DFT results

1. Ni at the bcc Mo Σ9 (221)[1-10] symmetric tilt GB, A = 0.89 nm² per solute: DFT (PBEsol) (remark: the same calculation in r2SCAN missed its lab check) segregation energy from a substitutional site in bulk Mo (negative if bound) (most stable site) -1.88 eV
2. Cl at the coincidence interface of Mo(110) with two sheets of graphene, interfacial area of 1.12 nm² per solute, 16:22 surface-cell matching, rotated 6.2°, strains of -0.1% and -2.6% applied to the graphene: rev-vdW-DF2 (remark: not checked against measurements; an idealized interface, with no sites tried inside the graphene; a lower, rearranged form isn't counted) segregation energy from a substitutional site in bulk Mo (negative if bound) (most stable site) -3.11 eV
3. Sn at the coincidence interface of Mo(110) with Si-terminated 3C-SiC(111), substituting on the most open Mo site, one solute atom per 0.84 nm², matched at 6:5 surface cells, rotated by 19.5°, SiC strained by 2.3% and 0.2%: r2SCAN meta-GGA (remark: not checked against measurements; an idealized interface, with no sites tried inside the SiC) segregation energy from a substitutional site in bulk Mo (negative if bound) 0.39 eV
4. V at the Mo(110)/α-quartz SiO2(0001) coincidence interface with O-terminated SiO2, one impurity atom per 1.19 nm², near-coincidence match of 17:6 surface cells, in-plane rotation 4.7°, misfit accommodated by straining SiO2 -0.9% and -4.3%: RPBE (remark: not checked against measurements; an idealized interface, with no sites tried inside the SiO2; the partner has distorted) segregation energy from a substitutional site in bulk Mo (negative if bound) (most stable site) -0.51 eV